gas-phase DEA reaction IrOI2 + e⁻ → IrOI + I⁻
functional: CCSD(T)//ωB97X-D3(BJ)
remark: not checked against measurements; some of this molecule's thresholds have a large triples correction; a ground state's spin is unsure
thermochemical threshold energy at 0 K: -0.77 eV

Cl⁻ + LaCl(NCO)⁺ ion-pair channel of gas-phase LaCl2(NCO) under electron impact
functional: PBE0-D3(BJ)//ωB97X-D3(BJ)
remark: not checked against measurements
thermochemical threshold energy at 0 K: 7.53 eV

gas-phase dissociative ionization e⁻ + Si2Me6 → SiMe2(SiMe3)⁺ + CH3 + 2 e⁻
functional: PBE0-D3(BJ)//ωB97X-D3(BJ)
remark: not checked against measurements
thermochemical threshold energy at 0 K: 9.70 eV

appearance of Cl⁺ from gaseous SiClBr under electron impact (co-products: SiBr + 2 e⁻)
functional: ωB97M-V//ωB97X-D3(BJ)
remark: not checked against measurements
thermochemical threshold energy at 0 K: 17.47 eV

the gas-phase dissociative ionization e⁻ + MoH(CO)2 → Mo(CO)2 + H⁺ + 2 e⁻
functional: CCSD(T)//ωB97X-D3(BJ)
remark: not checked against measurements; some of this molecule's thresholds have a large triples correction; a ground state's spin is unsure
thermochemical threshold energy at 0 K: 16.42 eV

the gas-phase dissociative electron attachment e⁻ + HCS → CH⁻ + S
functional: CCSD(T)//ωB97X-D3(BJ)
remark: not checked against measurements
thermochemical threshold energy at 0 K: 4.73 eV

gas-phase dissociative ionization e⁻ + PhCOOH → C7H5O (SMILES O=[C]c1ccccc1) + OH⁺ + 2 e⁻, parent molecule: benzoic acid
functional: B2GP-PLYP-D3(BJ)//ωB97X-D3(BJ)
remark: this method's mean absolute error is over its lab check's limit
thermochemical threshold energy at 0 K: 17.51 eV

gas-phase ion-pair formation e⁻ + InMe(NH2) → In(NH2)⁺ + CH3⁻ + e⁻
functional: CCSD(T)//ωB97X-D3(BJ)
remark: not checked against measurements
thermochemical threshold energy at 0 K: 8.61 eV

MoCl3Br⁻ + Br dissociation channel of electron attachment to an isolated MoCl3Br2 molecule
functional: CCSD(T)//ωB97X-D3(BJ)
remark: not checked against measurements; a large triples correction
thermochemical threshold energy at 0 K: -1.57 eV

gas-phase DEA reaction TeCl(NH2) + e⁻ → Te(NH2) + Cl⁻
functional: r2SCAN-D4//ωB97X-D3(BJ)
remark: not checked against measurements
thermochemical threshold energy at 0 K: -0.79 eV

gas-phase dissociative ionization e⁻ + AlCl(OMe) → AlCl + OCH3⁺ (rearranged) + 2 e⁻
functional: PBE0-D3(BJ)//ωB97X-D3(BJ)
remark: not checked against measurements
thermochemical threshold energy at 0 K: 10.11 eV

the gas-phase dissociative electron attachment e⁻ + MoCl(CO) → MoCl⁻ + CO
functional: ωB97M-V//ωB97X-D3(BJ)
remark: not checked against measurements; a ground state's spin is unsure
thermochemical threshold energy at 0 K: 0.21 eV

SiH3⁺ + Se + 2e⁻ fragmentation channel of gas-phase Se(SiH3) under electron ionization
functional: r2SCAN-D4//ωB97X-D3(BJ)
remark: not checked against measurements
thermochemical threshold energy at 0 K: 11.49 eV

process e⁻ + COCl2 → ClCO⁻ + Cl (DEA, gas phase, product anion as loosely associated fragments)
functional: CCSD(T)//ωB97X-D3(BJ)
remark: not checked against measurements
thermochemical threshold energy at 0 K: -0.24 eV

gas-phase DEA reaction Mo(O)H2 + e⁻ → Mo(O)H + H⁻
functional: ωB97M-V//ωB97X-D3(BJ)
remark: not checked against measurements
thermochemical threshold energy at 0 K: 2.22 eV

gas-phase electron-impact dissociative ionization e + C2F4 → C2F3⁺ + F + 2e, parent molecule: tetrafluoroethylene
functional: r2SCAN-D4//ωB97X-D3(BJ)
remark: a ground state's spin is unsure
thermochemical threshold energy at 0 K: 15.01 eV

the gas-phase dissociative ionization e⁻ + MoOClBr → MoOCl⁺ + Br + 2 e⁻
functional: B2GP-PLYP-D3(BJ)//ωB97X-D3(BJ)
remark: not checked against measurements
thermochemical threshold energy at 0 K: 12.09 eV

gas-phase dissociative electron attachment e⁻ + ZrCl2(NEtMe) → ZrCl(NEtMe) + Cl⁻
functional: PBE0-D3(BJ)//ωB97X-D3(BJ)
remark: not checked against measurements; a ground state's spin is unsure
thermochemical threshold energy at 0 K: 1.82 eV

the gas-phase dissociative electron attachment e⁻ + SiH2F2 → SiH2F⁻ + F
functional: r2SCAN-D4//ωB97X-D3(BJ)
remark: not checked against measurements
thermochemical threshold energy at 0 K: 5.33 eV

dissociative ionization of gaseous CoCl(OH) by electron impact to give CoCl + OH⁺ + 2 e⁻
functional: PBE0-D3(BJ)//ωB97X-D3(BJ)
remark: not checked against measurements
thermochemical threshold energy at 0 K: 17.02 eV

gas-phase dissociative electron attachment e⁻ + TiCl(NMe2) → TiCl + NMe2⁻
functional: ωB97M-V//ωB97X-D3(BJ)
remark: not checked against measurements
thermochemical threshold energy at 0 K: 3.03 eV

dissociative attachment of a free electron to an isolated GeCl molecule to form Ge⁻ and Cl
functional: B2GP-PLYP-D3(BJ)//ωB97X-D3(BJ)
remark: not checked against measurements
thermochemical threshold energy at 0 K: 2.87 eV

gas-phase ion-pair formation e⁻ + ZrMeCl → ZrMe⁺ + Cl⁻ + e⁻
functional: PBE0-D3(BJ)//ωB97X-D3(BJ)
remark: not checked against measurements; a ground state's spin is unsure
thermochemical threshold energy at 0 K: 7.86 eV

the gas-phase dissociative electron attachment e⁻ + AsHPh → AsPh⁻ + H
functional: r2SCAN-D4//ωB97X-D3(BJ)
remark: not checked against measurements
thermochemical threshold energy at 0 K: 1.63 eV

gas-phase ion-pair formation e⁻ + InCl3(NMe3) → InCl2(NMe3)⁺ + Cl⁻ + e⁻
functional: ωB97M-V//ωB97X-D3(BJ)
remark: not checked against measurements
thermochemical threshold energy at 0 K: 7.23 eV

gas-phase ion-pair formation e⁻ + TiF4(NCMe) → TiF4⁻ + MeCN⁺ + e⁻, NCMe: acetonitrile
functional: B2GP-PLYP-D3(BJ)//ωB97X-D3(BJ)
remark: not checked against measurements
thermochemical threshold energy at 0 K: 10.98 eV

gas-phase dissociative ionization e⁻ + imidazole → C3H3N2 (SMILES C1=CN=C[N]1) + H⁺ + 2 e⁻
functional: ωB97M-V//ωB97X-D3(BJ)
thermochemical threshold energy at 0 K: 17.52 eV

gas-phase dissociative electron attachment e⁻ + SnF4(SMe2) → SnF4⁻ + Me2S
functional: B2GP-PLYP-D3(BJ)//ωB97X-D3(BJ)
remark: not checked against measurements
thermochemical threshold energy at 0 K: -1.43 eV

C⁻ + CH⁺ ion-pair channel of gas-phase C2H under electron impact, parent molecule: ethynyl radical
functional: ωB97M-V//ωB97X-D3(BJ)
remark: not checked against measurements
thermochemical threshold energy at 0 K: 16.79 eV

gas-phase dissociative electron attachment e⁻ + InEtCl2 → InCl2⁻ + C2H5
functional: ωB97M-V//ωB97X-D3(BJ)
remark: not checked against measurements
thermochemical threshold energy at 0 K: -0.80 eV

gas-phase dissociative ionization e⁻ + Si(nBu)F2 → Si(nBu)F + F⁺ + 2 e⁻
functional: r2SCAN-D4//ωB97X-D3(BJ)
remark: not checked against measurements
thermochemical threshold energy at 0 K: 23.00 eV

gas-phase ion-pair formation e⁻ + Ga(OiPr)2 → Ga(OiPr)⁺ + OiPr⁻ + e⁻
functional: ωB97M-V//ωB97X-D3(BJ)
remark: not checked against measurements
thermochemical threshold energy at 0 K: 8.63 eV